{"formula": "trigonal intermetallic Sr2Ag6In(11-20) surface", "sg": "P-3m1", "case": "film thickness 12.3 Å", "xc": "TM", "average DOS within approximately ±0.2 eV of the Fermi level [states/eV per atom]": 0.476}